| crystal | system | theory | remark | stable charge across the gap of 4H-SiC [e] |
|---|---|---|---|---|
| Si dangling bond (backed by two C and one N) with added SH near the interface of nitrided SiO2 on 4H-SiC(11-20) | 0.7 Å into the 4H-SiC from interface 1 | HISS | one site in one model; shallow levels aren't counted; a lower structure may be missing; its depth differs with its charge | 0.00 |